C2/c SrGeO3(11-1) on P4/nmm BiOF(001) was studied in r²SCAN+rVV10, where its work of separation equals 0.532 J/m2, its shortest nearest-neighbour distance across the interface equals 2.34 Å and its interface dipole (ID) equals -0.0415 eV. Within DFT-r2SCAN, the (21$\bar{1}$) Ti$_5$N$_2$ surface (space group C2/c) is found to have a surface energy per unit area of 2.40 J/m2. AgIn$_5$Se$_8$(001) deposited on tetragonal BaTiO$_3$(100) was studied in r²SCAN+rVV10, where its work of separation equals 0.609 J/m2, its shortest nearest-neighbour distance across the interface equals 2.25 Å and its interface dipole (ID) equals -0.583 eV. Within r²SCAN+rVV10, cubic CdSe(110) deposited on Zn$_2$SnO$_4$(010) [spinel (110)] is found to have a work of separation of 1.24 J/m2, a shortest nearest-neighbour distance across the interface of 2.25 Å and an interface dipole (ID) of 0.252 eV.